{"compound": "amorphous In-Ga-Zn-O (In:Ga:Zn = 4:1:1)", "system": "In atom (with a share of the trapped electrons; neighbours O at 2.14, 2.15, 2.20 and 2.22 Å; nearest metal In at 3.02 Å; 1.61 Å from the defect) at an O vacancy (charge 0; the missing O was bonded to 4 In; nearest metals In at 1.6 Å, In at 2.0 Å, In at 2.2 Å, In at 2.6 Å and Ga at 3.7 Å)", "method": "HSE06 on r²SCAN geometries", "remark": "such values missed their lab check, which had only other elements; a learned potential made the glass; it may ionize in a larger cell", "quadrupole coupling C_Q of ¹¹⁵In [MHz]": 183, "field-gradient asymmetry η": 0.84}
{"compound": "cleavage of the Si–N bond by HF in water for the Si(CH3)(NH2)2-NHSiH3 cluster model of SiCN", "system": "3 further explicit waters, etchant at 1 mol/L, associative path", "method": "ωB97M-V/SMD//B3LYP-D4", "remark": "this method missed its lab check", "electronic energy of the third intermediate relative to the separated reactants (adduct) [kJ/mol]": -121.6, "electronic energy of the fourth transition state relative to the separated reactants (Si-F forms) [kJ/mol]": -80.9, "electronic energy of the fourth intermediate relative to the separated reactants (adduct) [kJ/mol]": -116.1, "electronic energy of the fifth transition state relative to the separated reactants (H transfer) [kJ/mol]": -78.0, "electronic energy of the fifth intermediate relative to the separated reactants (adduct) [kJ/mol]": -85.8, "electronic energy of the sixth transition state relative to the separated reactants (H transfer) [kJ/mol]": -75.9}
{"compound": "RuAl(110) (clean surface)", "system": "surface Ru atom (bonded to 2 H, 6 Al and 4 Ru; 0.1 Å above the adsorbate-free surface's top heavy atom; one of 3 alike) beside reacted trisilylamine (split into H4NSi3 (on Al and Ru) and 5 × H (on Ru)), coverage 1.00 per nm²", "method": "r²SCAN on r²SCAN+rVV10 geometries", "remark": "other products may be lower", "Bader charge of Ru (ground state) [e]": -1.43, "Bader charge of Ru (with the core hole, counting its charge) [e]": -1.34}
{"compound": "gas-phase reaction Y(NMe2)3 → YH(NMe2)2 + MeN=CH2", "method": "ωB97M-V//PBE0-D3(BJ)", "remark": "not checked against measurements", "reaction enthalpy at 298 K [kJ/mol]": 183.2, "Gibbs energy of reaction at 298 K and 1 bar [kJ/mol]": 133, "Gibbs energy of reaction at 500 K and 1 bar [kJ/mol]": 96, "Gibbs energy of reaction at 700 K and 1 bar [kJ/mol]": 60}
{"compound": "AlN(10-10), with one NH2 on each top Al and one H on each top N", "system": "C atom (in C9H24HfN3; bonded to 3 H and C; one of 3 alike) of the adsorbed product of the step N-H* + Hf(NEtMe)4 → N-Hf(NEtMe)3* + HNEtMe, coverage 1.08 per nm²", "method": "r²SCAN+rVV10", "remark": "the product may have lower forms", "bond length C-H [Å]": 1.09, "bond length C-C [Å]": 1.53, "height above the adsorbate-free surface's top heavy atom [Å]": 2.6}
{"compound": "4H-SiC", "space_group": "P63mc", "system": "Fe migration by the interstitial mechanism, path: the lowest for long-range travel within one plane, charge 0", "method": "HSE06 hybrid DFT", "remark": "not checked against measurements", "migration barrier [eV]": 2.04}
{"compound": "gaseous Ti(NH2)2⁺", "system": "doublet, cation of: diamidotitanium", "method": "ωB97X-D3(BJ)", "Hirshfeld charge on the Ti atom [e]": 1.02, "Hirshfeld charge on each amido ligand [e]": -0.01, "Hirshfeld spin population on the Ti atom": 1.02, "Hirshfeld spin population on each amido ligand": -0.01}
{"compound": "alpha-CaF2", "system": "complex formed by an O-for-F substitution and an O-for-F substitution, charge 0, atom: F with 4 Ca at 2.30 to 2.46 Å, 3.1 Å from the defect", "method": "PBEsol ΔSCF on r²SCAN geometries", "remark": "such values missed their lab check, which had only other elements", "core-level F 1s binding-energy shift (relative to the perfect crystal) [eV]": 0.13}
{"compound": "initially bare GaAs(110), after adsorbing 6.7 HF per nm²", "system": "1.35 nm² cell", "method": "r²SCAN+rVV10", "mean Bader charge (added H bonded to 1 As) [e]": -0.11, "mean H-As bond length (added H bonded to 1 As) [Å]": 1.500}
{"compound": "bare Cu(111)", "system": "Cl atom (bonded to Mo, and to 2 Cu of the surface) of intact adsorbed MoO2Cl2, coverage 1.14 per nm²", "method": "r²SCAN+rVV10", "remark": "partly dissociated, with a bond stretched by over 18%; at best metastable, as a reacted form is lower", "bond length Cl-Mo [Å]": 2.80, "shortest bond length Cl-Cu (to the surface) [Å]": 2.35, "longest bond length Cl-Cu (to the surface) [Å]": 2.41, "height above the adsorbate-free surface's top heavy atom [Å]": 2.1}
{"compound": "diamond (C)", "system": "In on a lattice site, in its lowest form at each charge", "method": "HSE06 hybrid DFT", "transition level above the valence band top at a hydrostatic volume change of -1.5% (+1/0) [eV]": 0.722, "transition level above the valence band top at a hydrostatic volume change of +1.5% (+1/0) [eV]": 0.700, "transition level above the valence band top at -2% biaxial strain in the (001) plane in the most favourable orientation (+1/0) [eV]": 0.666, "transition level above the valence band top at +2% biaxial strain in the (001) plane in the most favourable orientation (+1/0) [eV]": 0.447, "transition level above the valence band top at -1% strain under uniaxial stress along [110] in the most favourable orientation (+1/0) [eV]": 0.652}
{"compound": "gas-phase dissociation AlH2(vinyl) → AlH(vinyl) + H", "method": "ωB97M-V//ωB97X-D3(BJ)", "remark": "not checked against measurements", "bond dissociation energy at 0 K [eV]": 3.69}
{"compound": "the aqueous cleavage of the Si-O bond of Si(OSiH3)(OH)2-OSiH3 (a cluster model of SiO2) by F⁻ with NH4⁺", "system": "3 further explicit waters, etchant at 1 mol/L, its parts already together, associative path", "method": "LC-ωPBE-D3(BJ)/SMD//B3LYP-D4", "remark": "this method missed its lab check", "Gibbs energy of the reactant complex relative to the separated reactants (25 °C) [kJ/mol]": 14.8, "Gibbs energy of the first transition state relative to the separated reactants (Si-F forms, 25 °C) [kJ/mol]": 42.4, "Gibbs energy of the intermediate relative to the separated reactants (adduct, 25 °C) [kJ/mol]": 30.6, "Gibbs energy of the second transition state relative to the separated reactants (Si-O breaks, 25 °C) [kJ/mol]": 71.4, "Gibbs energy of the product complex relative to the separated reactants (25 °C) [kJ/mol]": 38.3}
{"compound": "amorphous Si3N4 with 4.3 NH2 and 4.3 NH per nm²", "system": "tetraisopropoxohafnium adsorbed on a full inhibitor layer of acetylacetone (enol) (bound by Hacac + NH2* → C5H7O2* + NH3; 3.4 per nm²), less one molecule per cell,, 1.16 nm² cell, gas at 10 Pa", "method": "transition-state theory on ωB97M-V//r²SCAN+rVV10", "remark": "not checked against measurements; crowded by its periodic images; one patch of a glass that a learned potential made; the slab has a lower form; with estimated vibrations", "log10 of the equilibrium fractional coverage by the intact molecule, ignoring reactions (250 °C)": -5.7}
{"compound": "H/Ge(111)", "system": "reaction Si3H8(g) + H* → Si2H5* + SiH4(g) (exchange with a surface group; the molecule's Si atom gives one of its own H atoms to the leaving group, and takes the surface's) at a surface Ge atom, 1.25 nm² cell", "method": "ωB97M-V//r²SCAN+rVV10", "remark": "not checked against measurements", "adsorption energy before reaction (negative if bound) [eV]": -0.40, "reaction energy (from the separated reactants to the separated products) [eV]": -0.58, "reaction energy (from the separated reactants to the adsorbed products, before desorption) [eV]": -0.80, "desorption energy of the gaseous product [eV]": 0.22}
{"compound": "five-coordinate site of ScF3(100)", "system": "reaction Sc(CO)* + CO(g) → Sc(CO)2* at a top Sc atom (originally bonded to 5 F), 1.62 nm² cell", "method": "HSE06-D3(BJ)//r²SCAN+rVV10", "remark": "not checked against measurements; a state may be metastable", "reaction energy of the ligand's uptake [eV]": 0.63}
{"compound": "substitutional N at the O site in amorphous InGaZnO4", "system": "at an O site originally bonded to Ga at 1.88 Å, Ga at 1.96 Å, Zn at 2.08 Å, In at 2.28 Å", "method": "r2SCAN meta-GGA", "remark": "a learned potential made the glass; not checked against measurements, and a related check on crystals missed; a single hole may be bound too weakly; one site in one model", "effective correlation energy U [eV]": -0.28}
{"compound": "methylated silica glass (SiCOH) with equal numbers of methyl groups and Si atoms (simulation cell Si22C22O33H66)", "system": "reaction Si-CH3 + H2O → Si-OH + CH4 of one molecule with one Si-CH3 bond, at one 1.84 Å bond picked for a low transition state, with the attacked Si bonded to 3 O and 1 C, and the leaving C to 3 H and 1 Si at angles of 111°, 111° and 112° to the bond", "method": "PBE0-D3(BJ) on r²SCAN+rVV10 geometries", "remark": "the same calculation in r2SCAN+rVV10 missed its lab check on reaction energies; the glass is a bond-switching model", "reaction energy (from the free gas and the empty glass, with the by-product removed to the gas, negative if favourable) [eV]": -1.14}
{"compound": "Si(100)-(2×1):Cl with one Cl per dimer atom", "system": "PCl3 adsorbed, 1.18 nm² cell", "method": "r²SCAN+rVV10", "shortest distance from the molecule's P to the surface's Cl [Å]": 3.54}
{"compound": "amorphous In-Ga-Zn-O (In:Ga:Zn = 1:4:1)", "system": "Ga atom (neighbours O at 1.93, 1.96, 1.98 and 2.04 Å; nearest metal Ga at 2.81 Å; 1.82 Å from the defect) with the most spin in its sphere at an O vacancy (charge +1; the missing O was bonded to 1 In, 2 Ga and 1 Zn; nearest metals Ga at 1.8 Å, In at 2.3 Å, Zn at 2.7 Å, Ga at 2.8 Å and Zn at 3.2 Å)", "method": "r2SCAN meta-GGA", "remark": "a learned potential made the glass; this form is never the stable one in HSE06", "net s spin on the atom (in its PAW sphere) [electrons]": 0.093, "net p spin on the atom (in its PAW sphere) [electrons]": 0.088, "net d spin on the atom (in its PAW sphere) [electrons]": 0.011}
{"compound": "Pt(111) surface carrying 11.2 adsorbed oxygen atoms per nm², with no termination before adsorption", "system": "0.80 nm² cell", "method": "r²SCAN+rVV10", "remark": "a rebuilt layer, which a real surface needn't reach; from a provisional projection; r2SCAN+rVV10's magnetism here may be an artefact", "mean O-Pt ICOHP (added O bonded to 3 Pt) [eV]": -3.37, "mean O-Pt bond order ICOBI (added O bonded to 3 Pt)": 0.44}
{"compound": "reaction Al(CH3CH(CH2)CH3)2(CH3)* → Al(CH3CH(CH2)CH3)(CH3)* + CH3CH(CH2)CH3* on Al-terminated γ-TiAl(110)", "method": "optB88-vdW//rev-vdW-DF2", "remark": "the same calculation in rev-vdW-DF2 missed its lab check", "activation barrier from the adsorbed reactant [eV]": 0.12, "energy of the transition state relative to the gas-phase reactant [eV]": -1.11}
{"compound": "heavily selenium-doped InP (F-43m, 1.2×10²¹ dopant atoms/cm³ on 6.25% of the phosphorus sites)", "system": "periodic array of neutral dopants, at the undoped r2SCAN+rVV10 lattice, no spin-orbit coupling", "method": "LAK on r²SCAN geometries", "remark": "not checked against measurements", "dopant scattering potential for electrons (rms matrix element times cell volume, between states 1.07 Å⁻¹ apart and 0.81 eV from the band edge) [eV Å³]": 43}
{"compound": "α-quartz SiO2(0001) with 9.7 geminal silanols per nm²", "system": "reaction O-H* + SiMe3(NMe2) → O-SiMe3* + HNMe2 (first ligand exchange), 1.44 nm² cell", "method": "r²SCAN+rVV10", "remark": "not checked against measurements", "adsorption energy before reaction (negative if bound) [eV]": -0.79, "reaction energy (from the separated reactants to the separated products) [eV]": -0.85, "reaction energy (from the separated reactants to the adsorbed products, before desorption) [eV]": -1.20, "desorption energy of the gaseous product [eV]": 0.35}
{"compound": "an antiparallel bilayer of SnS2 on ZrS2 midway between AbC AcB and AbC BaC stacking", "system": "sites lettered from the bottom, anions in capitals, strained to a common lattice", "method": "HSE06-D3(BJ) on r²SCAN+rVV10 geometries", "remark": "not checked against measurements; sensitive to the layer spacing, which this method didn't relax", "energy relative to AbC AcB stacking [meV per unit cell]": 28.89}
{"compound": "Ru(0001) with one hcp-bound O atom per four top-layer Ru atoms (2×2 periodicity)", "system": "F atom (bonded to Ru of the surface; one of 2 alike) of reacted SF6 (split into F3S (with no bond to the surface) and 3 × F (on Ru)), coverage 0.99 per nm²", "method": "RPBE ΔSCF on r²SCAN+rVV10 geometries", "remark": "not checked against measurements; other products may be lower", "core-level F 1s binding-energy shift (relative to F bonded to S in gaseous SF6, after adding the adsorbate-free surface's work function) [eV]": -6.56}
{"compound": "homogeneous gas-phase protolytic reaction between In(CH3)3 and CH3OH producing In(CH3O)(CH3)2 and CH4", "method": "ωB97M-V//ωB97X-D3(BJ)", "reaction enthalpy at 298 K [kJ/mol]": -68.6, "Gibbs energy of reaction at 100 °C and 1 bar [kJ/mol]": -58.1, "Gibbs energy of reaction at 200 °C and 1 bar [kJ/mol]": -55.1, "Gibbs energy of reaction at 300 °C and 1 bar [kJ/mol]": -52.0, "Gibbs energy of reaction at 400 °C and 1 bar [kJ/mol]": -48.8}
{"compound": "hydrogenated amorphous silicon, with 10% H (modelled as H12Si108)", "system": "reaction Si-H + H2 → Si-H + H2 of one molecule with one Si-H bond, at one 1.49 Å bond picked as typical, with the attacked Si bonded to 1 H and 3 Si, and the leaving H to 1 Si", "method": "PBE0-D3(BJ) on r²SCAN+rVV10 geometries", "remark": "barely checked against measurements; a learned potential made the glass; other bonds change too; some cells of the glass have a lower form; probably about 0.2 eV too low, to judge by coupled cluster on molecules", "transition-state energy (relative to the free gas and the empty glass) [eV]": 2.48}
{"compound": "the aqueous cleavage of the Si-N bond of Si(NH2)2(OH)-NHSiH3 (a cluster model of silicon nitride) by HCl", "system": "3 further explicit waters, etchant at 1 mol/L, its parts already together, an alternative to the lowest path found, associative path", "method": "LC-ωPBE-D3(BJ)/SMD//B3LYP-D4", "remark": "this method missed its lab check; ωB97M-V's Si-N barriers are far below those from measured etch rates", "Gibbs energy barrier at 25 °C (largest rise from the reactants or any minimum reached first) [kJ/mol]": 101.4}
{"compound": "monoclinic La5B2N6", "space_group": "C2/m", "system": "r2SCAN structure, axes b < c < a", "method": "LAK + Boltzmann transport with a constant mean free path", "remark": "not checked against measurements", "transverse orbital magnetoresistance Δρ/ρ (averaged over three axes, with field times mean free path at 100 T nm) [%]": 0.41, "transverse orbital magnetoresistance Δρ/ρ (averaged over three axes, with field times mean free path at 1000 T nm) [%]": 31, "longitudinal orbital magnetoresistance Δρ/ρ (averaged over three axes, with field times mean free path at 100 T nm) [%]": 0.052, "longitudinal orbital magnetoresistance Δρ/ρ (averaged over three axes, with field times mean free path at 1000 T nm) [%]": 3.3}
{"compound": "gas-phase dissociation Si(OH)(OMe)2 → Si(OMe)2 + OH", "method": "r²SCAN-D4//ωB97X-D3(BJ)", "remark": "not checked against measurements", "bond dissociation energy at 0 K [eV]": 3.55}
{"compound": "amorphous In-Ga-Zn-O (In:Ga:Zn = 3:1:2)", "system": "In atom (bonded to 6 O at 2.07 to 2.25 Å), defect-free, quenched sample 5", "method": "HSE06 on r²SCAN geometries", "remark": "such values missed their lab check, which had only other elements; a learned potential made the glass", "quadrupole coupling C_Q of ¹¹⁵In [MHz]": -213}